{"formula": "ordered Hg0.5Zn0.5S0.5Se0.5", "sg": "R3m", "case": "(11-20) surface, 8.3 Å film", "xc": "HSE06", "electron affinity [eV]": 4.3}
{"formula": "ordered Hf0.5Zr0.5Se2", "sg": "C2/m", "case": "two-dimensional (2D) nanosheet, 3 layers", "xc": "LDA", "electron affinity [eV]": 5.5}
{"formula": "alpha-tellurium monoiodide", "sg": "P-1", "case": "two-dimensional (2D) nanosheet, 1 layer", "xc": "LDA", "electron affinity [eV]": 4.7}
{"formula": "In3GaSe4", "case": "sheet", "xc": "PBEsol", "electron affinity [eV]": 4.3}
{"formula": "ordered HfS1.5Se0.5", "sg": "Cm", "case": "two-dimensional (2D) nanosheet, 2 layers", "xc": "rVV10", "electron affinity [eV]": 5.3}
{"formula": "GaSb3Se2Te4", "case": "two-dimensional (2D) nanosheet", "xc": "PBE", "remark": "doubtful", "electron affinity [eV]": 4.7}
{"formula": "InGaSSe", "case": "sheet", "xc": "PBEsol", "remark": "doubtful", "electron affinity [eV]": 4.0}
{"formula": "rhombohedral indium sesquioxide", "case": "(0001) surface, 9.7 Å film", "lab value": "In2O3 (Ia-3): electron affinity = 4.5 eV", "xc": "PBEsol", "electron affinity [eV]": 5.2}
{"formula": "GaAl2As3", "case": "(010)-cut slab, about 12 Å thick ({110} on the underlying cubic axes)", "xc": "HSE06@PBE", "electron affinity [eV]": 3.8}
{"formula": "Si2CGe", "sg": "R3m", "case": "(11-20) surface, 3.4 Å film", "xc": "PBEsol", "electron affinity [eV]": 4.2}
{"formula": "α-NaFeO2-type SrHfN2", "sg": "R-3m", "case": "(11-20) surface, 6.6 Å film", "xc": "PW91", "electron affinity [eV]": 1.1}
{"formula": "ordered AlP0.5Sb0.5", "sg": "P3m1", "case": "(11-20) surface, 10.2 Å film", "xc": "PBEsol", "electron affinity [eV]": 4.1}
{"formula": "NaLuS2", "sg": "R-3m", "case": "(11-20) surface, 5.7 Å film", "xc": "PBE+D3", "electron affinity [eV]": 2.6}
{"formula": "AlCl3", "sg": "C2/m", "case": "sheet, 4 layers", "xc": "r2SCAN+D4", "electron affinity [eV]": 2.2}
{"formula": "ordered In0.5Al0.5P", "sg": "R3m", "case": "(11-20) surface, 6.0 Å film", "xc": "r2SCAN+rVV10", "electron affinity [eV]": 4.8}
{"formula": "ordered Hf0.5Zr0.5Se3", "case": "two-dimensional (2D) nanosheet", "xc": "HSE06", "remark": "doubtful", "electron affinity [eV]": 4.8}
{"formula": "beta-sodium disulfide", "sg": "P63/mmc", "case": "(11-20) surface, 4.5 Å film", "xc": "PBEsol", "electron affinity [eV]": 2.0}
{"formula": "rock salt lead(II) selenide", "sg": "Fm-3m", "case": "(001) surface, 12.4 Å film", "lab value": "PbSe (Fm-3m): electron affinity = 4.2 eV", "xc": "WC", "electron affinity [eV]": 3.7}
{"formula": "ordered Ga0.5Al0.5N", "sg": "P3m1", "case": "(11-20) surface, 4.7 Å film", "xc": "PBEsol", "electron affinity [eV]": 3.9}
{"formula": "ordered Ga0.4Al0.6P0.4As0.6", "sg": "Imm2", "case": "(100) surface, 4.0 Å film", "xc": "PBEsol", "electron affinity [eV]": 3.6}
{"formula": "AgCuIn2S4", "sg": "I-4", "case": "(100) surface, 11.2 Å film", "xc": "PBEsol", "electron affinity [eV]": 4.1}
{"formula": "2H-silicon carbide", "case": "(10-10) surface, 16.0 Å film, hydrogen-capped", "xc": "PBE+D4", "electron affinity [eV]": 2.4}
{"formula": "In4AlAs2Sb3", "sg": "R3m", "case": "(11-20) surface, 4.5 Å film", "xc": "HSEsol", "electron affinity [eV]": 3.6}
{"formula": "PbBr2", "sg": "P63mc", "case": "sheet, 2 layers", "xc": "HSE06@PBE", "electron affinity [eV]": 4.0}
{"formula": "WSTe", "sg": "R3m", "case": "two-dimensional (2D) nanosheet, 2 layers", "xc": "PBE+D3(BJ)", "remark": "doubtful", "electron affinity [eV]": 3.0}
{"formula": "CaZn2Sb2", "sg": "P-3m1", "case": "(11-20) surface, 8.7 Å film", "xc": "PBE", "electron affinity [eV]": 3.2}
{"formula": "Hf3Se5Te", "sg": "R3", "case": "sheet, 2 layers", "xc": "LDA", "remark": "doubtful", "electron affinity [eV]": 5.2}
{"formula": "InSbTe3", "sg": "R3m", "case": "two-dimensional (2D) nanosheet, 1 layer", "xc": "LDA", "remark": "doubtful", "electron affinity [eV]": 4.8}
{"formula": "α-potassium hydrogen fluoride", "case": "(100) surface, 14.0 Å film", "xc": "PBE0@PBE", "electron affinity [eV]": 0.7}
{"formula": "β-Y2Si2O7", "sg": "C2/m", "case": "(110) surface, 5.4 Å film", "xc": "HSE03", "electron affinity [eV]": 2.0}
{"formula": "ullmannite-type PdSbSe", "case": "(001) surface, 6.3 Å film", "xc": "r2SCAN+rVV10", "electron affinity [eV]": 4.8}
{"formula": "HfSn2S4Se2", "case": "neutral vacant Se site (next to 3 Sn) in a sheet, 27-atom cell", "xc": "vdW-DF-cx", "remark": "doubtful", "electron affinity [eV]": 5.5}